Calculated properties

| formula | system | functional | remark | result |
|---|---|---|---|---|
| reaction Ru(cymene)(chd)* → Ru(cyclo[C(CH(CH3)2)CHCHC(CH2)CHCH])(chd)* + H* on Ru(0001) precovered with 5.0 H per nm² | 1.59 nm² cell, chd: 1,3-cyclohexadiene, cymene: p-cymene | harmonic transition-state theory on rev-vdW-DF2 | this method missed its lab check on clean surfaces' barriers; the search may have missed a lower arrangement of the layer; may be too fast, as any rise to the separated fragments isn't counted | log10 of the rate constant of the forward reaction in s⁻¹ at 200 °C 10.6; log10 of the rate constant of the forward reaction in s⁻¹ at 300 °C 11.1; log10 of the rate constant of the forward reaction in s⁻¹ at 400 °C 11.4 |
| formation of adsorbed atomic Al and adsorbed N(CH3)3 from Al(N(CH3)3)* on Mo(110) | - | harmonic transition-state theory on RPBE//rev-vdW-DF2 | - | log10 of the rate constant of the forward reaction in s⁻¹ at 200 °C 2.5; log10 of the rate constant of the forward reaction in s⁻¹ at 300 °C 4.4; log10 of the rate constant of the forward reaction in s⁻¹ at 400 °C 5.7; log10 of the reverse rate coefficient in s⁻¹ per surface site at 300 °C, for unit coverages of the reacting species 10.8 |
| conversion of surface-bound cyclo[CCCH2CH2CCCH2CH] to cyclo[CCCH2CHCCCHCH2] by O adatoms, with OH* as co-product, on Rh(211) | - | harmonic transition-state theory on rev-vdW-DF2 | this method missed its lab check on barriers | log10 of the forward rate constant in site⁻¹ s⁻¹ at 200 °C and unit coverages 0.0; log10 of the forward rate constant in site⁻¹ s⁻¹ at 300 °C and unit coverages 2.3; log10 of the forward rate constant in site⁻¹ s⁻¹ at 400 °C and unit coverages 3.9; log10 of the reverse rate coefficient in s⁻¹ per surface site at 300 °C, for unit coverages of the reacting species 0.3 |
| reaction cod* + O* → cyclo[CCH2CH2CHCHCH2CH2CH]* + OH* on Ir(211) | cod: 1,5-cyclooctadiene | harmonic transition-state theory on r2SCAN+rVV10//rev-vdW-DF2 | the same calculation in rev-vdW-DF2 missed its lab check on barriers | log10 of the forward rate constant in site⁻¹ s⁻¹ at 200 °C and unit coverages -3.6; log10 of the forward rate constant in site⁻¹ s⁻¹ at 300 °C and unit coverages -0.7; log10 of the forward rate constant in site⁻¹ s⁻¹ at 400 °C and unit coverages 1.4; log10 of the reverse rate coefficient in s⁻¹ per surface site at 300 °C, for unit coverages of the reacting species -3.5 |
| the reaction CH3CH2CH2CH* → CH3CH2CH2C* + H* on Ni/Si-terminated NiSi(111) | - | harmonic transition-state theory on optB88-vdW//rev-vdW-DF2 | the same calculation in rev-vdW-DF2 missed its lab check on barriers | log10 of the rate constant of the forward reaction in s⁻¹ at 200 °C 2.5; log10 of the rate constant of the forward reaction in s⁻¹ at 300 °C 4.4; log10 of the rate constant of the forward reaction in s⁻¹ at 400 °C 5.7; log10 of the reverse rate coefficient in s⁻¹ per surface site at 300 °C, for unit coverages of the reacting species 3.5 |